Simulation summary

HSE06 run on YPd2Mg3 (space group P6/mmm) finished: wavenumber of the lowest-lying optical phonon at the Brillouin zone centre (negative if imaginary) = 77.47 cm⁻¹
rVV10 run on trigonal Mo2SnSe8 (space group P-3m1) finished: wavenumber of the lowest-lying optical phonon at the Brillouin zone centre (negative if imaginary) = -34.56 cm⁻¹
SevenNet-l3i5 (machine-learned potential) run on Pt5Cu7 (space group Cmmm) finished: wavenumber of the lowest-lying optical phonon at the Brillouin zone centre (negative if imaginary) = 40.11 cm⁻¹
r²SCAN+rVV10 run on monoclinic C5FeS5 (space group C2/c), at 4 gigapascals finished: wavenumber of the lowest-lying optical phonon at the Brillouin zone centre (negative if imaginary) = 30.51 cm⁻¹
PET-OMat-S (machine-learned potential) run on trigonal Sn6Ag5Au (space group P-3m1) finished: wavenumber of the lowest-lying optical phonon at the Brillouin zone centre (negative if imaginary) = 26.25 cm⁻¹
PET-OMat-S (machine-learned potential) run on tetragonal MnNb3 (space group P4/nmm) (remark: not the ground state) finished: wavenumber of the lowest-lying optical phonon at the Brillouin zone centre (negative if imaginary) = 15.97 cm⁻¹
MACE-MPA-0 (machine-learned potential) run on orthorhombic Pd4Ir3La2 (space group Fmmm) finished: wavenumber of the lowest-lying optical phonon at the Brillouin zone centre (negative if imaginary) = 38.13 cm⁻¹
LDA run on trigonal MnRu2 (space group P-3m1) (remark: not the ground state; doubtful) finished: wavenumber of the lowest-lying optical phonon at the Brillouin zone centre (negative if imaginary) = -186.6 cm⁻¹